Compound & Symmetry & Case & Method & Remark & Result \\
\hline
sapphire (Al$_{2}$O$_{3}$) & - & silver substituting for aluminum, relaxed off-site Ag configuration, -2 charge state & DFT (PBEsol) & - & on-site spring constant k$_{min}$ of silver in the most compliant direction 4.7 eV/Å²; on-site IFC of Ag (intermediate axis) 17.8 eV/Å²; largest eigenvalue of the on-site force-constant matrix of Ag 17.8 eV/Å² \\
an isolated pair of neutral Ru and Cd atoms & - & lowest electronic state found, head-on collision, by centre-of-mass energy & scalar-relativistic Hartree-Fock & not checked against measurements & distance of closest approach at 1 eV 2.387 Å; distance of closest approach at 3 eV 2.119 Å; distance of closest approach at 10 eV 1.817 Å; distance of closest approach at 30 eV 1.522 Å; distance of closest approach at 100 eV 1.200 Å; distance of closest approach at 300 eV 0.937 Å \\
Al$_{8}$Mo$_{3}$ & C2/m, no. 12 & Mo excess of 0.2 at.%, monoclinic cell setting with β = 101° & RPBE + transition-state theory with r²SCAN vibrations & the same calculation in r2SCAN missed its lab check on diffusion in compounds; a lower path may exist & local Arrhenius slope −k$_{B}$ ∂ln D/∂(1/T) at 300 °C for net-transport, non-tracer D of whole formula units along b 2.06 eV; common logarithm of the b-axis net-transport diffusivity (not the tracer value) of whole formula units in cm²/s at 100 °C -32.7; common logarithm of the b-axis net-transport diffusivity (not the tracer value) of whole formula units in cm²/s at 300 °C -22.9; common logarithm of the b-axis net-transport diffusivity (not the tracer value) of whole formula units in cm²/s at 400 °C -20.3 \\
41.7 cation% Sc-doped layered hexagonal AlN (buckling suppressed, dopants filling complete columns parallel to c) & - & no external stress, supercell composition Al$_{28}$Sc$_{20}$N$_{48}$ & DFT (PBEsol) & not checked against measurements & ΔE vs. wurtzite (B4) 38.3 meV per formula unit \\